tetragonal Ir₂NbV₅ (P-4m2)
functional: DFT-r2SCAN
mean atoms-in-molecules (AIM) basin volume for Nb: 13.8 Å³
mean atoms-in-molecules (AIM) basin volume for V: 10.6 Å³
mean atoms-in-molecules (AIM) basin volume for Ir: 22.9 Å³

cubic Fe₄NbSc (F-43m)
functional: DFT-r2SCAN
real part of the dielectric function at 633 nm: -1.7
imaginary part of the dielectric function at 633 nm: 31